Computed values

formula, space group, system, functional, remark, result
the reaction Zn(C2H5)(acac)* → Zn(acac)* + C2H5* on Co(0001), -, acac: acetylacetonate, rev-vdW-DF2, this method puts whole depositions too far uphill; a bond is so stretched that an adsorbate may be little more than its pieces, reaction energy (each species adsorbed separately) -0.35 eV
Si2N2O, Cmc21, "vanadium (V, which isn't a vacancy) on Si's site, charge -2, spin 3/2, about C1 symmetry, nucleus: V with 1 O at 1.92 Å and 3 N at 2.04 to 2.05 Å, part of the defect and with the most spin", HSE06, -, net spin on the atom (in its Voronoi cell) 2.621 electrons; net s spin on the atom (in its PAW sphere) 0.018 electrons; net p spin on the atom (in its PAW sphere) 0.028 electrons; net d spin on the atom (in its PAW sphere) 2.498 electrons
"H3PO4 cleavage of the Hf-N bond in Hf(NH2)3-NHHf(NH2)3, a cluster model of N-rich Hf nitride, in aqueous solution", -, "extra explicit waters: 3, etchant: 1 M, path: new group binds to the metal first", ωB97M-V/C-PCM//B3LYP-D4, "this method missed its lab check; the change with temperature is unreliable; the metal has fewer neighbors than in many solids, so may react far more easily than its film; the metal may hold too few waters; ωB97M-V's barriers on metals are below measured ones; forms with a further bridge, which can be much lower, were left out", "log10 of the Eyring rate per bond in s⁻¹ (80 °C, 1 mol/L of etchant) 0.6; log10 of the Eyring rate per bond in s⁻¹ (160 °C, 1 mol/L of etchant) 2.7"
wurtzite AlN, P63mc, "Hf on Al's site next to Ti on Al's site, charge 0, spin 1, about C1 symmetry, nucleus: Ti with 4 N at 1.99 to 2.11 Å, part of the defect and with the most spin", PBEsol on HSE06 geometries, "transition-metal guests' couplings missed their lab check; the orbital term is left out, and may be large", axial ⁴⁷Ti hyperfine coupling b (A∥ = a + 2b) -6.45 MHz
Ru substituting for Co at the coincidence interface of Si-terminated CoSi2(111) with Si-terminated 3C-SiC(111), -, "areal solute density 1/1.10 nm⁻², commensurate 9:13 surface cells, θ = 13.9°, ε(SiC) = 1.5%, 1.5%", RPBE, "the same calculation in r2SCAN missed its lab check; an idealized interface, with no sites tried inside the SiC", Rice-Wang change in the work of separation per solute atom (negative if embrittling) (solute on the CoSi2 fracture surface) 0.21 eV
cyclo[CH2CH2CH2CH2CH2] adsorbed on Al-terminated Ni2Al3(10-11), -, -, optB88-vdW//rev-vdW-DF2, the same calculation in rev-vdW-DF2 missed its lab check on binding energies, harmonic free energy of adsorption at 10 Pa (200 °C) 0.62 eV; harmonic free energy of adsorption at 10 Pa (300 °C) 0.84 eV; harmonic free energy of adsorption at 10 Pa (400 °C) 1.06 eV
polar orthorhombic (Pca21) Hf0.5Zr0.5O2 with Mg on 6.25% of the cation sites and compensating vacancies on 3.12% of the O sites, -, "(001) film at -2% biaxial strain, one quasi-random Hf15Zr15Mg2O62 cell, lowest unconstrained path found for polarization reversal in 32 formula units", HSE06 on r²SCAN+rVV10 geometries, not checked against measurements, switching barrier 24.5 meV per formula unit
elimination of neutral CO from gaseous Mo(CO)5(PH3)⁻ (a loosely bound anionic complex) to form Mo(CO)4(PH3)⁻, -, -, ωB97M-V//ωB97X-D3(BJ), not checked against measurements, dissociation energy at 0 K 0.69 eV
RhCl3 adsorbed on Si-terminated MnP-structured RhSi(011) (b < a < c) precovered with 12.6 Si nm⁻², -, in-plane cell area 1.58 nm², rev-vdW-DF2, "the surface itself rearranges; the layer rearranges into a higher form than its reference, and a lower one may exist; it may split as it lands; the search may have missed a lower arrangement of the layer", shortest bond from adsorbate Rh to surface Si 2.24 Å; shortest bond from adsorbate Rh to surface Rh 3.02 Å; shortest bond from adsorbate Cl to surface Si 2.18 Å; longest Rh-Cl bond length within the adsorbate 2.73 Å
Sn substituting for Al at the Σ3 (111)[1-10] symmetric tilt grain boundary in RuAl with the CsCl structure, -, 0.62 nm² per solute atom, PBEsol, not checked against measurements, segregation energy from a substitutional site in bulk RuAl (negative if bound) (most stable site) -0.28 eV
MoF4–F bond-breaking step MoF5* → MoF4* + F* on Si-terminated t-MoSi2(112) with 3.2 N(CH3)2 nm⁻² preadsorbed, -, in-plane cell area 1.24 nm², harmonic transition-state theory on RPBE//rev-vdW-DF2, "no saddle, as the path falls straight to the products; may be too fast, as any rise to the separated fragments isn't counted; further bonds break past the saddle", "log10 of the reaction probability per collision from the gas (300 °C, if the layer doesn't block it) 0.0"
zincblende CdTe, F-43m, "complex formed by As substituting for Te and In substituting for Cd (AsTe–InCd), charge 0, atom: In with 1 As at 2.59 Å and 3 Te at 2.87 Å, part of the defect", r²SCAN, -, Bader charge of In (ground state) 0.81 e
bare monoclinic WO3(001), -, "etch step COF2(g) → COF (on 1 O) + F (on 1 W) (COF2 breaking its C-F bond), 1.08 nm² cell", r²SCAN+rVV10, -, Bader charge of the reacting O atom at the transition state -0.88 e
polar Pca2₁ Hf0.5Zr0.5O2 containing Sr on 3.12% of cation sites together with compensating O-site vacancies on 1.56% of O sites, -, "in-plane cell vectors of the polar phase's (001) plane scaled by +2% biaxial strain, own orientation of lowest energy, one special quasi-random Zr16Hf15SrO63 cell", HSE06 on r²SCAN+rVV10 geometries, not checked against measurements, highest filled level relative to the polar Pca21 film's (aligned at the anions) -0.06 eV; lowest empty level relative to the polar Pca21 film's (aligned at the anions) 0.09 eV
"dissociation of adsorbed SiH2I2 into adsorbed SiHI2 and H on the Br-covered, Si-terminated Mo3Si(110) surface (7.4 Br nm⁻²)", -, in-plane cell area 1.35 nm², rev-vdW-DF2, "this method missed its lab check on clean surfaces' barriers; the layer rearranges into a higher form than its reference, and a lower one may exist; any barrier to entering the layer is left out; only an estimate, as no saddle converged", energy of the transition state relative to the gas-phase reactant 0.46 eV
In2O3 in the amorphous state, -, "reaction In-O + HCl → In-Cl + H-O of one molecule with one In-O bond, one reaction site selected for a low transition state, bond length 2.33 Å, 6 O on the attacked In, 4 In on the leaving O, angles to that bond at O of 105°, 120° and 134°", rev-vdW-DF2 on r²SCAN+rVV10 geometries, the same calculation in r2SCAN+rVV10 missed its lab check on reaction energies; a learned potential made the glass; other bonds change too; the search is unsure in glasses with a metal; the molecule falls apart with no barrier; includes a lasting rearrangement of the glass, "reaction energy (from the free gas and the empty glass, negative if favourable) 0.23 eV"
aqueous Ta-O scission with HF2⁻ as the etching species (TaO(OH)2-OTaO(OH)2 cluster for Ta2O5), -, "extra explicit waters: 4, etchant: 1 M, path: new group binds to the metal first", ωB97M-V/SMD//B3LYP-D4, "this method missed its lab check; the change with temperature is unreliable; the metal has fewer neighbors than in many solids, so may react far more easily than its film; the metal may hold too few waters; ωB97M-V's barriers on metals are below measured ones; forms with a further bridge, which can be much lower, were left out", "Gibbs energy barrier at 80 °C (largest rise from the reactants or any minimum reached first) 60.6 kJ/mol; log10 of the Eyring rate per bond in s⁻¹ (80 °C, 1 mol/L of etchant) 3.9"
"SiMe3(NHSiMe3) adsorbed on GaN(0001), with NH2 on three in four of the top Ga atoms and NH3 on the rest", -, "adsorbed without dissociation, 0.95/nm²", RPBE-D3//r²SCAN+rVV10, not checked against measurements; the slab has an unscreened polarization field, adsorption energy (negative if bound) -0.62 eV
cubic zinc-blende Zn0.67Mg0.33O with Sc substituted on 4.17% of the cation sites and 2.08% of the cation sites left vacant for charge compensation, -, "no applied stress, one SQS realization with cell contents Zn29Mg16Sc2O48", r²SCAN+rVV10, -, volume per cation site 23.65 Å³
o-HfO2, Pca21, "complex formed by Zr substituting for Hf and Zr substituting for Hf (ZrHf–ZrHf), charge -1, spin 1/2, about C1 symmetry, nucleus: Zr with 7 O at 2.08 to 2.27 Å, part of the defect and with the most spin", HSE06, "hardly checked against measurements for such a metal; much of the isotropic part may be the PAW potential's error; the isotropic part is numerically unsure by about 3 MHz; the electron may be partly the host's own; the orbital term is left out, and may be large; the isotropic part lacks core polarization", isotropic ⁹¹Zr hyperfine coupling a 44.3 MHz
Si3N4-on-silicon system with (001) substrate orientation, -, "Si vacancy (charge 0; 9.3 Å into the Si from the interface; nearest its centre are Si at 2.0 Å, Si at 2.1 Å and Si at 2.1 Å) in a stack", PBEsol on HSE06 geometries, atoms' shifts narrowly missed their lab check; one small model of the interface, initial-state Si 2p binding-energy shift caused by the defect (one atom 4.3 Å from the defect's centre) -0.03 eV
interstitial H in amorphous In-Ga-Sn-O with an In:Ga:Sn atomic ratio of 4:1:1, -, "simulation cell of 155 atoms, sample ID 3, Fermi level at the conduction band bottom, energies vs. ½H2", DD-PBE0, a learned potential made the glass; not checked against measurements, "formation energy at the most stable site (charge +1) -1.21 eV; formation energy at the most stable site (charge -1, counting only the hydride at -1) 0.88 eV"
reaction Co(iPr-dad)2* → Co(iPr-dad)* + iPr-dad* on Co/Si-terminated CoSi(100) precovered with 15.4 Si per nm², -, "1.56 nm² cell, iPr-dad: 1,4-diisopropyl-1,4-diazabutadiene", optB88-vdW//rev-vdW-DF2, "the same calculation in rev-vdW-DF2 missed its lab check on clean surfaces' barriers; the barrier may be far too high, as the path may not begin at the reactant's lowest pose; the surface itself rearranges; the layer is metastable; only an estimate, as no saddle converged", energy of the transition state relative to the gas-phase reactant -2.13 eV
MgZn7Se8, F-43m, "Cr on Mg's site, an ordered alloy, with the pure elements as reservoirs", rev-vdW-DF2 with HSE06 band edges, not checked against measurements, formation energy with Fermi level in mid gap 2.73 eV; most stable charge with Fermi level in mid gap 0.00 e
4H-SiC(000-1) that is otherwise covered with H, -, "reaction H2O(g) → OH* + H* (dissociative adsorption) at two neighbouring top atoms (bare C and bare C), A = 0.98 nm² per surface cell", HSE06-D3(BJ)//r²SCAN+rVV10, not checked against measurements, adsorption energy before reaction (negative if bound) -0.31 eV; reaction energy (from the separated reactants to the product) -2.84 eV
a-Si3N4 with 4.3 NH2/nm² and 4.3 NH/nm², -, "C atom (in a molecule with no bond to the surface; bonded to 2 H and 2 C; 2.4 Å above the adsorbate-free surface's top heavy atom) of intact adsorbed Ru(EtCp)2, adsorption density 0.86 nm⁻²", PBEsol ΔSCF on r²SCAN+rVV10 geometries, "its lab check passed, but had no case like this; one small patch, and a learned potential made the glass; the surface is metastable, as it has a lower form", "core-level C 1s binding energy (from the vacuum level of the adsorbate-free surface, calibrated to one measured line) 289.53 eV"
tetragonal (P42/nmc) Hf0.5Zr0.5O2 with Sr on 6.25% of the cation sites and Nb on 12.5% of the cation sites, -, "stress-free, one quasi-random Hf13Zr13Nb4Sr2O64 cell", PBEsol, "the same calculation in r2SCAN+rVV10 missed its lab check; the tetragonal cell is distorted, and is tetragonal only on average", energy relative to the polar Pca21 phase 10.9 meV per formula unit
a-InGaZnO (In:Ga:Zn = 1:1:4), -, "In atom (with a share of the trapped electrons; neighbours O at 2.13, 2.13 and 2.18 Å; nearest metal Ga at 2.65 Å; 3.42 Å from the defect) at interstitial H (charge -1; as a hydroxyl; nearest metals Zn at 2.5 Å, Zn at 2.7 Å, Zn at 2.8 Å, Zn at 2.8 Å and Ga at 3.0 Å)", HSE06 on r²SCAN geometries, "such values missed their lab check, which had only other elements; a learned potential made the glass; metals trap two of the electrons, and in HSE06 such forms are almost never as stable as charge +1", quadrupole coupling C_Q of ¹¹⁵In -324 MHz; field-gradient asymmetry η 0.07
"α-In2Se3-structured In2S3 bilayer, face to face through the fourfold sides, AcBbA BcCaB → AcBbA CaAbC sliding", -, "biaxial strain ε = +2%, site order: bottom to top, uppercase = anion", rev-vdW-DF2, "not checked against measurements; a layer's own planes slip at some shifts, so it may keep its form only by symmetry; this method probably binds layers somewhat too strongly; a change to the β form may be easier than sliding", sliding barrier 23.34 meV per unit cell; sliding barrier per area 1.712 meV/Å²
polar Pca2₁ HfO2 containing Sc on 6.25% of cation sites together with compensating O-site vacancies on 1.56% of O sites, -, "in-plane cell vectors of the polar phase's (001) plane scaled by +2% biaxial strain, own orientation of lowest energy, one special quasi-random Hf30Sc2O63 cell", r²SCAN+rVV10, not checked against measurements, shortest edge of the pseudocubic cell 4.961 Å; middle edge of the pseudocubic cell 5.119 Å; longest edge of the pseudocubic cell 5.329 Å
"5-atom palladium cluster on oxygen-covered W(110) (1/2 monolayer, three-fold hollows, 2×1)", -, energetically preferred flat adsorption geometry, r²SCAN+rVV10, the flat form isn't level, shortest Pd-Pd distance within the cluster 2.74 Å; shortest distance to a surface O atom 2.10 Å; net Bader charge on the cluster -1.07 e; net Hirshfeld spin moment on the cluster 0.0 μB; adhesion energy against the free cluster frozen in this shape (positive if bound) 14.27 eV
"Sc:HfO2 in the antipolar Pbca phase, 12.5 cation% Sc, with compensating V_O on 3.12% of O sites", -, "in-plane cell vectors of the polar phase's (001) plane scaled by 0% biaxial strain, own orientation of lowest energy, one special quasi-random Hf28Sc4O62 cell", r²SCAN, not checked against measurements, calculated band gap (counting any defect levels) 4.3 eV